Relaxed structures from a DFT study of interstitial H in amorphous In-Y oxide (In:Y = 5:1)

They can include metastable forms and reference structures, such as a clean host or a free molecule. Learned potentials proposed many of the starting structures, and made any amorphous part.

A periodic cell (HIn50O90Y10, charge +1), relaxed in HSE06:
151
Lattice="12.629 0 0 0 12.629 0 0 0 12.629" pbc="T T T"
O 2.996 7.414 0.117
In 10.042 8.841 0.23
O 9.372 3.84 0.512
In 6.896 6.799 0.52
O 1.119 12.479 0.528
O 12.265 8.094 0.581
O 5.68 8.418 0.653
In 0.192 10.26 0.687
In 0.981 4.102 0.793
O 11.755 5.162 0.754
O 9.112 7.044 0.779
O 3.025 3.603 1.031
O 10.904 1.372 1.132
In 3.49 5.697 1.201
Y 3.179 11.906 1.183
In 7.5 3.566 1.25
O 7.362 11.971 1.327
In 9.178 0.318 1.441
In 3.818 8.828 1.449
In 6.806 9.967 1.499
O 5.571 2.845 1.625
O 2.072 9.92 1.553
In 10.805 3.571 1.985
O 1.447 5.827 2.036
In 12.563 0.567 2.054
In 6.129 0.746 2.146
O 7.193 5.508 2.142
In 12.065 6.768 2.235
O 0.261 2.849 2.324
O 4.87 10.623 2.267
O 4.135 0.809 2.414
O 7.959 1.841 2.498
O 10.511 8.495 2.607
O 12.377 10.914 2.636
In 3.789 2.872 2.89
In 9.003 6.97 2.853
O 7.476 8.557 2.886
O 3.94 5.213 3.18
O 10.513 5.469 3.174
O 3.217 8.151 3.433
O 2.514 11.721 3.512
O 9.781 12.103 3.467
Y 1.495 9.755 3.791
In 10.75 10.19 3.806
O 10.709 2.826 3.975
Y 6.037 5.237 4.002
In 2.163 6.267 3.997
O 0.358 7.539 3.997
O 0.033 0.688 4.088
O 6.402 12.597 4.163
In 4.532 11.391 4.342
O 2.466 2.332 4.448
In 0.358 3.024 4.435
O 5.265 3.108 4.394
O 7.766 4.026 4.602
In 7.285 2.042 4.657
O 8.373 6.693 4.823
In 1.898 0.375 4.99
In 9.777 4.379 5.003
In 7.321 8.528 4.957
In 8.11 11.725 4.998
In 10.81 0.928 5.056
O 0.997 4.864 5.053
O 9.068 9.921 5.151
O 12.337 9.743 5.335
O 5.711 9.828 5.338
O 5.529 6.785 5.447
In 4.102 8.351 5.426
O 2.983 10.173 5.577
O 8.83 0.933 5.7
In 12.037 7.432 5.849
O 3.854 0.21 5.976
In 4.199 2.421 6.038
O 2.586 6.935 6.018
O 12.169 2.184 6.204
H 7.325 5.208 6.199
O 10.806 5.661 6.281
O 6.221 1.769 6.489
O 10.73 11.888 6.796
O 9.186 3.413 6.884
In 9.03 6.734 6.876
O 1.162 12.428 6.928
Y 1.566 5.041 7.127
O 7.297 5.442 7.14
O 10.506 8.238 7.094
O 7.704 8.406 7.07
O 7.491 11.318 7.092
O 2.516 2.923 7.209
In 12.566 10.69 7.172
In 3.026 11.442 7.462
O 5.115 3.961 7.558
In 5.189 6.136 7.572
O 4.516 8.245 7.631
Y 9.339 10.047 7.631
In 7.242 3.244 7.661
O 0.39 7.101 7.697
In 6.166 0.187 7.837
In 6.128 9.608 7.79
In 9.646 0.579 8.012
In 2.371 7.878 8.046
Y 0.439 1.759 8.113
O 1.77 9.904 8.184
O 0.072 4.082 8.392
Y 10.45 4.127 8.45
O 4.903 11.199 8.405
O 7.819 1.182 8.624
O 3.154 5.847 8.555
O 11.531 9.838 8.795
O 10.902 1.918 8.908
O 9.54 6.287 8.905
In 3.705 3.005 8.976
In 11.357 7.67 9.11
O 4.949 1.342 9.174
O 7.561 9.461 9.45
O 9.568 11.524 9.522
O 7.896 3.581 9.601
O 5.939 6.49 9.579
O 2.525 12.16 9.673
O 1.812 2.499 9.802
In 8.054 7.504 9.96
O 2.47 8.055 10.191
In 0.459 4.291 10.439
In 2.33 10.167 10.396
O 12.34 0.291 10.481
In 11.468 11.029 10.521
In 4.486 12.355 10.532
O 10.902 3.973 10.65
O 4.422 4.053 10.594
In 6.505 4.692 10.621
O 12.208 6.416 10.565
In 7.545 1.607 10.655
Y 3.81 6.309 10.733
O 9.98 8.072 10.828
O 6.542 12.36 10.804
In 8.067 11.005 10.908
In 1.556 0.98 11.279
O 0.526 9.812 11.279
Y 10.937 1.869 11.355
O 7.877 6.031 11.441
O 1.845 5.323 11.638
O 9.05 0.784 11.832
Y 10.19 5.668 11.838
In 1.01 7.419 11.757
O 3.727 10.82 11.842
O 6.636 2.966 11.936
O 3.605 1.037 12.044
O 0.34 2.691 11.992
In 4.534 2.879 12.364
O 5.181 5.615 12.516
O 8.143 9.725 12.498
O 10.87 10.755 12.539

A periodic cell (HIn50O90Y10, charge +1), relaxed in r2SCAN:
151
Lattice="12.629 0 0 0 12.629 0 0 0 12.629" pbc="T T T"
O 2.985 7.377 0.164
O 9.433 3.772 0.528
In 6.954 6.838 0.535
O 1.083 12.443 0.49
O 12.2 8.117 0.636
O 11.848 5.159 0.715
In 0.143 10.279 0.663
In 1.092 4.103 0.814
O 9.336 7.135 0.782
O 5.687 8.39 0.806
O 3.134 3.644 1.095
O 7.325 11.946 1.111
O 10.921 1.306 1.172
Y 3.19 11.931 1.199
In 3.637 5.737 1.337
In 9.208 0.167 1.42
In 3.792 8.846 1.477
O 2.039 9.943 1.517
In 6.84 9.976 1.477
In 7.656 3.615 1.622
O 5.68 2.882 1.724
In 10.916 3.523 1.989
In 12.611 0.533 2.083
In 6.181 0.744 2.067
O 1.538 5.777 2.103
O 7.314 5.678 2.198
O 0.346 2.79 2.323
In 12.196 6.727 2.324
O 4.886 10.651 2.268
O 8.054 1.661 2.423
O 4.184 0.829 2.463
O 12.285 10.873 2.611
In 9.11 6.968 2.843
O 7.975 8.898 2.838
In 3.92 2.936 2.99
O 10.619 5.378 3.112
O 4.091 5.208 3.293
O 3.168 8.187 3.42
O 10.787 8.1 3.481
O 2.499 11.729 3.481
O 9.736 12.031 3.48
Y 1.465 9.722 3.776
In 10.695 10.148 3.888
O 10.793 2.756 3.99
O 7.972 3.842 3.953
O 6.42 0.044 4.122
O 0.062 0.635 4.112
In 2.307 6.196 4.091
O 0.614 7.491 4.088
Y 6.275 5.34 4.302
In 4.562 11.485 4.3
O 2.514 2.351 4.489
In 0.368 2.992 4.457
O 5.346 3.179 4.555
O 5.719 7.376 4.621
In 7.27 2.042 4.686
O 8.362 6.58 4.742
In 7.375 8.602 4.848
In 9.787 4.389 4.88
In 1.931 0.379 4.992
In 10.804 0.816 5.017
In 8.008 11.7 5.05
O 1 4.831 5.071
O 12.343 9.741 5.321
O 9.059 9.951 5.29
In 4.163 8.427 5.361
O 5.839 10.104 5.425
In 11.811 7.438 5.63
O 2.975 10.155 5.564
O 8.826 0.943 5.708
O 3.87 0.208 5.966
In 4.162 2.424 6.122
O 3.027 6.648 6.091
O 12.168 2.113 6.23
O 10.771 5.615 6.261
O 6.213 1.785 6.554
O 8.937 3.728 6.746
O 6.762 5.486 6.678
O 10.752 11.848 6.713
In 8.751 6.527 6.811
O 1.207 12.403 6.936
O 7.638 8.365 7.023
O 10.39 8.099 7.075
In 12.571 10.681 7.139
Y 1.466 5.015 7.153
O 7.607 11.47 7.22
H 11.098 2.1 7.327
O 2.393 2.829 7.277
In 3.061 11.388 7.403
O 0.409 7.123 7.537
In 7.045 3.475 7.612
O 4.518 8.249 7.577
O 4.898 3.917 7.651
In 4.995 6.104 7.662
In 6.124 9.66 7.726
Y 9.327 9.919 7.651
In 9.39 0.367 7.865
In 6.147 0.259 7.989
In 2.355 7.858 8.051
Y 0.558 1.666 8.16
O 1.804 9.9 8.212
O 10.779 1.909 8.279
O 12.591 4.048 8.408
Y 10.298 4.201 8.4
O 4.872 11.212 8.437
O 7.81 1.335 8.666
O 3.033 5.828 8.689
O 11.531 9.824 8.733
O 9.344 6.216 8.828
In 11.354 7.621 8.963
In 3.606 3.04 9.085
O 4.79 1.34 9.199
O 7.512 9.498 9.393
O 7.835 3.731 9.536
O 9.548 11.503 9.478
O 5.879 6.501 9.638
O 2.381 12.217 9.781
O 1.741 2.544 9.893
In 7.946 7.51 9.885
O 2.373 8.043 10.237
O 12.206 0.472 10.355
In 2.274 10.164 10.412
In 11.442 11.118 10.431
In 0.377 4.261 10.454
O 12.107 6.385 10.533
O 10.798 3.851 10.591
O 9.943 8.135 10.575
In 4.413 12.363 10.562
O 6.503 12.419 10.641
In 7.558 1.679 10.679
O 4.402 4.057 10.698
In 6.495 4.727 10.747
Y 3.76 6.304 10.829
In 8.018 11.065 10.883
O 0.416 9.879 11.246
In 1.503 0.983 11.32
O 7.932 6.1 11.472
Y 10.879 1.887 11.587
O 1.775 5.312 11.636
O 9.041 0.668 11.775
In 0.938 7.357 11.793
O 3.715 10.791 11.848
Y 10.194 5.596 11.868
O 6.703 2.985 12.01
O 3.601 1.04 12.124
O 0.305 2.683 12.079
O 8.048 9.615 12.344
In 4.618 2.86 12.452
In 10.019 8.871 12.528
O 10.78 10.826 12.495
O 5.245 5.653 12.551

A periodic cell (HIn50O90Y10, charge +1), relaxed in HSE06:
151
Lattice="12.629 0 0 0 12.629 0 0 0 12.629" pbc="T T T"
O 2.987 7.352 0.178
In 6.915 6.815 0.532
O 1.098 12.458 0.5
O 9.41 3.799 0.605
O 12.241 8.097 0.625
O 11.847 5.135 0.728
In 0.151 10.253 0.66
In 1.092 4.095 0.82
O 9.349 7.14 0.766
O 5.681 8.386 0.805
O 3.135 3.645 1.099
O 10.933 1.314 1.194
Y 3.194 11.924 1.193
O 7.351 11.945 1.205
In 3.626 5.726 1.348
In 9.196 0.226 1.434
In 3.788 8.834 1.481
O 2.052 9.948 1.517
In 6.831 9.975 1.461
O 5.692 2.879 1.712
In 7.651 3.629 1.691
In 10.929 3.536 2.016
In 12.614 0.522 2.083
In 6.181 0.739 2.104
O 1.523 5.764 2.115
O 7.304 5.692 2.202
O 0.344 2.798 2.332
In 12.191 6.738 2.322
O 4.886 10.645 2.266
O 4.186 0.841 2.426
O 8.036 1.674 2.475
O 12.308 10.874 2.601
In 9.11 6.995 2.83
O 7.936 8.881 2.82
In 3.935 2.935 2.984
O 10.61 5.401 3.109
O 4.08 5.207 3.296
O 10.787 8.139 3.404
O 3.152 8.18 3.417
O 2.53 11.72 3.496
O 9.781 12.059 3.494
Y 1.478 9.726 3.773
In 10.724 10.161 3.878
O 10.808 2.785 4.011
O 7.966 3.859 3.982
O 0.08 0.641 4.105
In 2.287 6.192 4.094
O 0.592 7.485 4.096
O 6.427 0.038 4.156
Y 6.273 5.361 4.312
In 4.573 11.46 4.309
O 2.532 2.343 4.483
In 0.392 2.992 4.456
O 5.348 3.175 4.552
O 5.708 7.379 4.614
In 7.276 2.052 4.704
O 8.356 6.599 4.726
In 7.359 8.615 4.82
In 9.79 4.411 4.88
In 1.949 0.377 4.983
In 10.827 0.837 5.019
In 8.067 11.735 5.03
O 1.018 4.815 5.094
O 9.065 9.966 5.248
O 12.355 9.753 5.322
In 4.146 8.404 5.359
O 5.813 10.075 5.422
O 2.981 10.143 5.563
O 8.848 0.968 5.708
In 11.84 7.443 5.662
O 3.878 0.212 5.962
In 4.166 2.433 6.117
O 2.99 6.664 6.084
O 12.195 2.107 6.219
O 10.761 5.65 6.237
O 6.232 1.821 6.567
O 6.743 5.51 6.676
O 10.75 11.857 6.72
O 8.938 3.768 6.754
In 8.756 6.551 6.786
O 1.223 12.399 6.93
O 7.657 8.39 6.971
O 10.408 8.114 7.077
In 12.578 10.695 7.136
Y 1.471 5.027 7.168
O 7.623 11.477 7.191
H 11.096 2.103 7.323
O 2.407 2.839 7.28
In 3.073 11.377 7.388
In 7.041 3.519 7.603
O 0.411 7.127 7.556
O 4.523 8.229 7.568
Y 9.332 9.923 7.611
O 4.891 3.917 7.659
In 4.993 6.1 7.689
In 6.116 9.649 7.67
In 9.394 0.362 7.875
In 6.154 0.264 7.952
Y 0.574 1.687 8.132
In 2.358 7.862 8.064
O 1.828 9.899 8.214
O 10.778 1.916 8.262
O 12.582 4.061 8.415
Y 10.271 4.204 8.428
O 4.897 11.217 8.39
O 7.81 1.275 8.71
O 3.035 5.853 8.685
O 11.546 9.846 8.723
O 9.322 6.224 8.797
In 11.341 7.641 8.973
In 3.619 3.003 9.09
O 4.806 1.314 9.192
O 7.454 9.435 9.352
O 7.826 3.726 9.512
O 9.523 11.477 9.489
O 5.876 6.472 9.65
O 2.396 12.208 9.788
O 1.737 2.527 9.874
In 7.94 7.471 9.876
O 2.371 8.04 10.253
O 12.195 0.449 10.378
In 2.278 10.164 10.417
In 11.429 11.102 10.436
In 0.358 4.25 10.456
O 12.064 6.4 10.543
O 9.898 8.21 10.516
O 10.787 3.836 10.613
In 4.416 12.364 10.563
In 7.555 1.628 10.707
O 4.385 4.048 10.692
In 6.492 4.699 10.74
O 6.498 12.379 10.724
Y 3.747 6.28 10.839
In 7.946 10.955 10.787
O 0.429 9.904 11.244
In 1.507 0.971 11.308
O 7.918 6.088 11.482
Y 10.912 1.867 11.601
O 1.748 5.308 11.622
O 9.059 0.764 11.847
In 0.933 7.338 11.779
O 3.716 10.798 11.839
Y 10.177 5.547 11.933
O 6.666 2.959 11.965
O 3.598 1.047 12.103
O 0.329 2.686 12.07
O 8.028 9.624 12.332
In 4.61 2.855 12.452
In 9.99 8.864 12.492
O 10.802 10.772 12.484
O 5.224 5.637 12.553

A periodic cell (HIn50O90Y10, charge +1), relaxed in r2SCAN:
151
Lattice="12.629 0 0 0 12.629 0 0 0 12.629" pbc="T T T"
O 2.996 7.397 0.12
In 6.981 6.847 0.435
O 9.368 3.815 0.538
O 1.085 12.428 0.506
O 11.866 5.119 0.681
O 9.302 7.077 0.748
O 12.178 8.086 0.656
In 0.14 10.268 0.687
In 1.104 4.078 0.772
O 5.701 8.339 0.94
O 3.153 3.642 1.05
O 10.965 1.336 1.128
Y 3.179 11.936 1.224
O 7.386 11.935 1.184
In 3.655 5.743 1.262
In 9.265 0.205 1.498
In 3.786 8.861 1.46
In 6.849 9.967 1.53
O 5.718 2.87 1.632
O 2.025 9.941 1.553
In 7.671 3.663 1.703
In 10.933 3.475 1.899
In 12.608 0.546 2.099
In 6.202 0.72 2.101
O 1.563 5.772 2.057
O 7.289 5.739 2.16
O 0.387 2.787 2.3
In 12.221 6.698 2.317
O 4.895 10.675 2.291
O 4.205 0.852 2.453
O 8.053 1.681 2.479
O 12.273 10.9 2.621
In 9.128 7 2.812
In 3.96 2.955 2.946
O 8.113 9.002 2.862
O 10.622 5.384 3.038
O 4.121 5.222 3.22
O 3.161 8.21 3.417
O 10.806 8.11 3.501
O 2.499 11.762 3.491
O 9.758 12.096 3.554
Y 1.468 9.748 3.792
O 10.783 2.759 3.922
O 7.956 3.903 3.938
In 10.676 10.173 3.878
In 2.337 6.21 4.04
O 0.056 0.68 4.146
O 0.643 7.507 4.059
O 6.429 0.077 4.171
Y 6.257 5.441 4.215
In 4.566 11.505 4.335
O 2.543 2.37 4.447
In 0.37 3.011 4.426
O 5.382 3.205 4.535
O 5.746 7.5 4.47
In 7.317 2.066 4.668
O 8.37 6.617 4.701
In 9.827 4.412 4.8
In 7.425 8.656 4.833
In 1.932 0.409 5.005
O 1.037 4.847 5.016
In 10.812 0.901 5.117
In 8.027 11.763 5.132
In 4.186 8.455 5.325
O 12.339 9.775 5.326
O 9.094 10.021 5.338
O 5.903 10.163 5.447
In 11.832 7.472 5.59
O 3.023 10.199 5.567
O 8.828 1.004 5.808
O 3.872 0.246 5.988
O 3.12 6.611 6.037
In 4.138 2.448 6.062
O 12.097 2.267 6.23
O 10.811 5.631 6.178
O 6.669 5.633 6.543
O 6.247 1.833 6.578
O 8.909 3.791 6.647
In 8.825 6.555 6.742
O 10.775 11.936 6.838
O 1.187 12.443 6.938
O 10.405 8.113 7.047
O 7.666 8.383 6.983
Y 1.482 5.001 7.107
O 2.385 2.822 7.244
In 12.574 10.708 7.152
In 6.943 3.7 7.312
O 7.644 11.54 7.31
O 0.423 7.123 7.478
O 4.498 8.291 7.543
In 3.049 11.45 7.459
O 4.842 3.934 7.613
In 4.894 6.134 7.584
In 6.122 9.684 7.673
Y 9.353 9.942 7.654
In 6.187 0.334 8.014
In 9.449 0.457 8.046
In 2.332 7.885 8.022
Y 0.346 1.699 8.118
O 1.785 9.915 8.185
Y 10.372 4.064 8.292
O 12.618 4.078 8.392
O 4.915 11.256 8.419
O 2.992 5.857 8.646
O 9.393 6.158 8.741
O 11.537 9.793 8.726
O 10.737 1.887 8.817
In 11.344 7.581 8.929
O 7.811 1.306 9.014
In 3.58 2.93 9.048
O 7.825 3.821 9.241
O 4.878 1.313 9.344
H 7.871 2.815 9.262
O 7.441 9.354 9.351
O 5.886 6.401 9.538
O 9.512 11.423 9.559
O 2.442 12.136 9.738
O 1.698 2.467 9.834
In 7.949 7.371 9.772
O 2.4 8.035 10.192
O 12.288 0.284 10.397
In 0.375 4.277 10.437
In 2.258 10.124 10.416
O 12.12 6.426 10.525
O 9.885 8.158 10.516
In 11.433 11.003 10.46
O 10.805 3.923 10.564
O 4.348 4.022 10.638
In 4.399 12.258 10.579
In 6.451 4.645 10.669
Y 3.736 6.277 10.771
In 8 10.725 10.839
O 6.442 12.058 10.9
In 7.436 1.207 11.063
In 1.5 0.946 11.304
Y 10.896 1.831 11.322
O 0.432 9.748 11.282
O 7.923 5.992 11.386
O 1.783 5.315 11.61
O 6.657 2.896 11.828
In 0.937 7.39 11.776
O 9.152 0.621 11.942
Y 10.191 5.55 11.864
O 3.662 10.728 11.902
O 0.279 2.671 12.011
O 3.586 0.99 12.111
In 4.593 2.82 12.392
O 8.014 9.431 12.409
O 5.26 5.651 12.457
In 10.046 8.787 12.522
O 10.787 10.727 12.502

A periodic cell (HIn50O90Y10, charge +1), relaxed in HSE06:
151
Lattice="12.629 0 0 0 12.629 0 0 0 12.629" pbc="T T T"
O 2.995 7.372 0.14
In 6.946 6.822 0.451
O 1.102 12.435 0.513
O 9.343 3.83 0.611
O 11.856 5.09 0.696
O 9.294 7.094 0.743
O 12.199 8.064 0.653
In 0.156 10.24 0.687
In 1.097 4.068 0.773
O 5.706 8.362 0.888
O 3.148 3.637 1.051
O 10.968 1.347 1.157
Y 3.19 11.923 1.213
O 7.393 11.96 1.229
In 3.635 5.724 1.27
In 9.253 0.254 1.527
In 3.798 8.841 1.472
O 2.048 9.937 1.547
In 6.85 9.982 1.504
O 5.731 2.876 1.623
In 7.662 3.677 1.776
In 10.939 3.481 1.928
In 12.615 0.541 2.088
In 6.198 0.724 2.134
O 1.545 5.751 2.071
O 7.278 5.749 2.177
O 0.386 2.788 2.303
In 12.217 6.702 2.321
O 4.902 10.665 2.29
O 4.203 0.871 2.393
O 8.036 1.693 2.532
O 12.299 10.887 2.612
In 9.127 7.031 2.814
O 8.06 8.985 2.849
In 3.97 2.952 2.942
O 10.608 5.409 3.037
O 4.111 5.22 3.219
O 3.156 8.198 3.416
O 10.803 8.139 3.482
O 2.536 11.75 3.501
O 9.793 12.111 3.553
Y 1.488 9.748 3.784
O 10.799 2.794 3.944
In 10.712 10.189 3.882
O 7.946 3.915 3.981
In 2.325 6.204 4.043
O 0.07 0.673 4.126
O 0.632 7.502 4.06
O 6.433 0.064 4.194
Y 6.25 5.458 4.233
O 2.556 2.357 4.441
In 0.401 3.011 4.417
In 4.575 11.473 4.35
O 5.374 3.192 4.534
O 5.734 7.5 4.477
In 7.313 2.069 4.691
O 8.359 6.638 4.696
In 9.826 4.434 4.806
In 7.405 8.671 4.817
In 1.942 0.401 4.992
O 1.053 4.835 5.031
In 10.836 0.921 5.111
In 8.073 11.792 5.122
In 4.169 8.43 5.334
O 12.359 9.784 5.33
O 9.1 10.038 5.304
O 5.884 10.138 5.453
In 11.846 7.489 5.601
O 3.032 10.182 5.564
O 8.855 1.025 5.793
O 3.87 0.246 5.979
O 3.104 6.608 6.034
In 4.14 2.446 6.066
O 12.147 2.247 6.203
O 10.802 5.673 6.152
O 6.649 5.645 6.545
O 6.266 1.854 6.588
O 8.92 3.825 6.666
In 8.836 6.589 6.725
O 10.778 11.938 6.838
O 7.687 8.416 6.948
O 1.201 12.436 6.929
Y 1.479 5.014 7.114
O 10.421 8.131 7.054
O 2.396 2.845 7.246
In 12.589 10.715 7.152
In 6.948 3.727 7.31
O 7.668 11.555 7.291
O 0.427 7.13 7.487
O 4.497 8.267 7.54
In 3.059 11.447 7.453
O 4.845 3.928 7.618
In 4.885 6.121 7.603
In 6.11 9.665 7.647
Y 9.363 9.957 7.617
In 6.206 0.335 8.001
In 2.333 7.884 8.039
In 9.466 0.452 8.056
Y 0.361 1.722 8.094
O 1.806 9.91 8.181
Y 10.352 4.07 8.325
O 12.601 4.09 8.396
O 4.935 11.255 8.379
O 2.988 5.867 8.647
O 9.365 6.167 8.718
O 11.552 9.811 8.721
O 10.756 1.888 8.804
In 11.33 7.599 8.936
O 7.825 1.287 9.022
In 3.581 2.92 9.049
O 7.797 3.804 9.242
O 4.853 1.286 9.291
H 7.848 2.805 9.262
O 7.376 9.3 9.338
O 5.878 6.37 9.55
O 9.5 11.406 9.561
O 2.451 12.118 9.732
O 1.692 2.452 9.818
In 7.939 7.343 9.776
O 2.408 8.03 10.205
O 12.281 0.26 10.428
In 0.35 4.274 10.438
In 2.271 10.12 10.421
O 12.085 6.443 10.529
O 9.847 8.21 10.474
In 11.432 10.984 10.463
O 10.786 3.914 10.589
O 4.326 4.012 10.645
In 4.402 12.267 10.564
In 6.433 4.628 10.68
Y 3.721 6.256 10.783
In 7.955 10.676 10.772
O 6.446 12.053 10.892
In 7.459 1.182 11.066
In 1.504 0.935 11.288
Y 10.923 1.813 11.327
O 0.456 9.74 11.284
O 7.904 5.984 11.402
O 1.748 5.317 11.6
O 6.609 2.851 11.775
In 0.928 7.386 11.761
Y 10.164 5.504 11.932
O 3.672 10.746 11.882
O 9.166 0.692 11.986
O 0.291 2.671 11.998
O 3.579 0.994 12.079
In 4.583 2.806 12.398
O 8.032 9.491 12.403
O 5.24 5.638 12.465
In 10.029 8.783 12.488
O 10.827 10.683 12.488

A periodic cell (HIn50O90Y10, charge +1), relaxed in r2SCAN:
151
Lattice="12.629 0 0 0 12.629 0 0 0 12.629" pbc="T T T"
O 2.987 7.404 0.148
O 9.359 3.878 0.522
In 6.952 6.864 0.508
O 1.073 12.44 0.515
O 11.844 5.16 0.7
O 12.168 8.104 0.666
In 0.146 10.267 0.695
In 1.068 4.092 0.791
O 9.275 7.143 0.793
O 5.698 8.412 0.83
O 7.317 11.966 1.043
O 10.901 1.332 1.077
O 3.111 3.645 1.082
Y 3.156 11.937 1.224
In 3.616 5.741 1.312
In 9.2 0.21 1.39
In 3.798 8.867 1.47
In 6.851 9.996 1.509
In 7.598 3.676 1.565
O 2.033 9.94 1.552
O 5.65 2.895 1.724
In 10.874 3.516 1.911
In 6.134 0.721 1.998
In 12.548 0.557 2.071
O 1.542 5.777 2.086
O 7.251 5.726 2.197
O 0.313 2.792 2.299
In 12.194 6.712 2.326
O 4.891 10.683 2.275
O 4.156 0.849 2.447
O 8.001 1.691 2.356
O 12.273 10.884 2.629
In 9.1 6.971 2.85
O 8.013 8.951 2.87
In 3.906 2.945 2.981
O 10.611 5.385 3.084
O 4.095 5.192 3.277
O 3.175 8.204 3.424
O 10.771 8.108 3.524
O 2.497 11.742 3.5
O 9.703 12.062 3.463
Y 1.457 9.733 3.796
O 10.736 2.747 3.921
O 7.967 3.899 3.907
In 10.658 10.177 3.871
O 6.409 0.054 4.078
O 0.021 0.66 4.117
In 2.312 6.212 4.07
O 0.619 7.512 4.071
Y 6.257 5.364 4.288
In 4.553 11.502 4.32
In 0.322 3.004 4.43
In 7.295 2.051 4.459
O 2.482 2.349 4.459
O 5.353 3.105 4.596
O 5.724 7.398 4.61
O 8.348 6.586 4.746
In 9.801 4.388 4.854
In 7.393 8.609 4.867
In 1.891 0.377 4.997
O 1.004 4.834 5.02
In 10.772 0.877 5.073
In 7.957 11.702 5.095
O 12.321 9.77 5.327
O 9.07 9.989 5.326
In 4.172 8.46 5.351
O 5.859 10.121 5.4
In 11.784 7.478 5.593
O 2.997 10.205 5.585
O 8.763 0.967 5.673
O 3.87 0.273 5.988
In 4.044 2.44 6.079
O 3.057 6.636 6.066
O 12.068 2.218 6.22
O 10.791 5.629 6.207
H 7.478 1.38 6.599
O 6.534 1.702 6.584
O 8.932 3.744 6.73
O 6.723 5.512 6.658
In 8.791 6.51 6.805
O 10.781 11.92 6.778
O 1.185 12.442 6.945
O 7.646 8.344 7.04
Y 1.431 5.045 7.109
O 10.373 8.097 7.079
In 12.595 10.68 7.154
O 7.55 11.41 7.243
O 2.33 2.883 7.251
O 0.419 7.149 7.492
In 3.05 11.467 7.473
In 7.038 3.586 7.583
O 4.894 3.81 7.567
In 4.941 6.092 7.618
O 4.513 8.247 7.553
In 6.125 9.639 7.738
Y 9.316 9.932 7.668
In 2.356 7.877 8.025
In 9.662 0.424 8.113
Y 0.385 1.745 8.107
In 6.219 0.164 8.187
O 1.8 9.916 8.203
Y 10.344 4.066 8.39
O 12.592 4.103 8.405
O 4.856 11.157 8.481
O 3.028 5.798 8.65
O 7.926 1.254 8.687
O 11.551 9.777 8.725
O 9.357 6.155 8.814
O 10.835 1.913 8.895
In 11.353 7.575 8.936
In 3.563 3.008 9.048
O 4.77 1.312 9.169
O 7.523 9.485 9.417
O 7.763 3.68 9.53
O 9.599 11.423 9.532
O 5.86 6.461 9.587
O 1.703 2.503 9.85
In 7.955 7.481 9.838
O 2.449 12.155 9.775
O 2.441 8.036 10.19
O 12.309 0.272 10.418
In 2.327 10.131 10.423
In 0.383 4.291 10.452
O 12.165 6.426 10.517
In 11.504 10.978 10.458
O 10.822 3.947 10.629
O 9.95 8.066 10.601
In 4.421 12.347 10.603
O 6.519 12.421 10.554
In 7.588 1.718 10.673
O 4.381 4.029 10.656
In 6.466 4.728 10.746
Y 3.745 6.285 10.799
In 8.045 11.079 10.92
In 1.512 0.959 11.305
Y 10.926 1.832 11.336
O 0.494 9.738 11.297
O 7.907 6.102 11.444
O 1.79 5.322 11.638
O 9.044 0.661 11.74
Y 10.194 5.643 11.847
In 0.946 7.41 11.789
O 3.729 10.778 11.901
O 0.294 2.669 12.03
O 6.673 2.978 12.012
O 3.598 1.034 12.121
In 4.585 2.871 12.436
O 8.059 9.634 12.376
O 5.231 5.653 12.525
In 10.013 8.851 12.544
O 10.817 10.776 12.491
